| Formula | Method | Remark | Activation energy from the adsorbed reactant [eV] |
|---|---|---|---|
| RhHF5* → RhF5* + H* on Rh(111) | r2SCAN+rVV10//rev-vdW-DF2 | the same calculation in rev-vdW-DF2 missed its lab check; the slab's lower magnetic state isn't used | 0.02 |
| Mo(CO)4* fragmentation step giving Mo(CO)3* + CO* on an Mo(321) slab | r2SCAN+rVV10//rev-vdW-DF2 | the same calculation in rev-vdW-DF2 missed its lab check | 0.49 |
| Ru(CH2CHCH2)(CH2CHCH)* fragmentation step giving Ru(CH2CHCH2)* + CH2CHCH* on an Ru(0001) slab | rev-vdW-DF2 | this method missed its lab check | 0.51 |